| Formula | Symmetry | Theory | ΔH_mix relative to Sn5Ge11 (Pm) and Si5Ge11 (Pm) [meV per atom] |
|---|---|---|---|
| monoclinic Sn3Si2Ge11 | Pm | LDA | 13.38 |